reactant complex of the gas-phase ligand exchange Rh(Me-amd)(CO)2 + Al(CH3)3 → Rh(CH3)(CO)2 + Al(Me-amd)(CH3)2, singlet; Me-amd: N,N'-dimethylacetamidinate by ωB97X-D3(BJ) → Rh-N distance (bond that the reaction breaks) 2.07 Å, Rh-N Mayer bond order (bond that the reaction breaks) 0.73, Al-C distance (bond that the reaction breaks) 1.98 Å, Al-C Mayer bond order (bond that the reaction breaks) 1.04, Rh-C distance (bond that the reaction forms) 3.51 Å, Rh-C Mayer bond order (bond that the reaction forms) 0.00